Simulation summary

SiH2(NHtBu)2 adsorbed on TiN(111), with a full layer of O in the places of the next N, coverage 0.68 per nm², intact; rev-vdW-DF2 (remark: an idealized termination; at best metastable, as a reacted form is lower in r2SCAN+rVV10; a bond of the surface opens); shortest adsorbate–surface N–Ti distance: 2.13 Å